Computed values

## orthorhombic ordered Ge0.25Si0.75O2 in Immm, +3% (010) biaxial strain, out-of-plane dimension fixed
DFT (PBEsol) results
remark: without LO-TO splitting
highest zone-center phonon: 838 cm-1

## MoSTe in R3m
DFT-LDA results
remark: without LO-TO splitting
highest zone-center phonon: 419 cm-1

## hcp Ag, +1.5% (0001) biaxial strain, out-of-plane dimension fixed
SCC-DFTB (tight binding) results
remark: without LO-TO splitting
highest zone-center phonon: 103 cm-1

## hexagonal ordered In0.5Ga0.5S in P-6m2
r2SCAN+D3(BJ) results
remark: without LO-TO splitting
highest zone-center phonon: 351 cm-1

## spinel MnCr2S4
r2SCAN meta-GGA results
remark: not the ground state; without LO-TO splitting
highest zone-center phonon: 365 cm-1

## orthorhombic Sn2FeNbO6 in Amm2
PET-OMat-S (machine-learned potential) results
remark: without LO-TO splitting
highest zone-center phonon: 690 cm-1

## Ge2CO2 in I-4m2
DFT-LDA results
remark: without LO-TO splitting
highest zone-center phonon: 805 cm-1

## hexagonal graphite (C), +2.25% shear deformation between [1-100] and [11-20]
r2SCAN+rVV10 results
remark: without LO-TO splitting
highest zone-center phonon: 1617 cm-1
experiment: unstrained C (graphite, P63/mmc): highest zone-centre phonon 1588 cm⁻¹ (E2u intralayer mode, IR active, infrared reflectance)

## tetragonal Fe5Pd2PtNi2 in P4mm
PET-OMat-S (machine-learned potential) results
remark: without LO-TO splitting
highest zone-center phonon: 267 cm-1

## orthorhombic Ni3Au3Sn2 in Pmm2
MACE-MPA-0 (machine-learned potential) results
remark: without LO-TO splitting
highest zone-center phonon: 172 cm-1

## rutile SnO2 in P42/mnm, +1% biaxial strain in the (001) plane
DFT (PBEsol) results
remark: without LO-TO splitting
highest zone-center phonon: 718 cm-1
experiment: unstrained SnO2 (rutile, P42/mnm): highest zone-centre phonon 782 cm⁻¹ (single crystal, B2g, Raman active)

## Mo2F5 in C2/c
PET-OMat-S (machine-learned potential) results
remark: not the ground state; doubtful: it relaxed to a cell whose proportions differ from the given one's by over 8%; without LO-TO splitting
highest zone-center phonon: 565 cm-1

## cubic Ba3PbS4 in Pm-3m
optB88-vdW results
remark: without LO-TO splitting
highest zone-center phonon: 193 cm-1

## AgCuAl2 in R3m
PET-OMat-S (machine-learned potential) results
remark: without LO-TO splitting
highest zone-center phonon: 324 cm-1

## tetragonal LuTaO4 in P-4m2
DFT (PBEsol) results
remark: without LO-TO splitting
highest zone-center phonon: 672 cm-1

## tetragonal ordered PbHf0.5Ti0.5O3 in I4mm
DFT (PBEsol) results
remark: without LO-TO splitting
highest zone-center phonon: 812 cm-1